Computed values

compound	symmetry	system	method	energy per atom referenced to the Pm-ordered phase with 45% unlike pairs [meV atom⁻¹]
W4S5Se3	Pm	Pm order with 25% unlike pairs	MACE-MPA-0+D3(BJ) (machine-learned potential)	-4.575